DFT-PBEsol gives B₂NbTa (P6̄m2, No. 187) (remark: without LO-TO splitting) a highest phonon wavenumber at q = 0 (without LO–TO splitting) of 609 cm⁻¹.
DFT-PBEsol predicts that AlB2-type B₂Mo (remark: without LO-TO splitting) has a highest phonon wavenumber at q = 0 (without LO–TO splitting) of 866 cm⁻¹.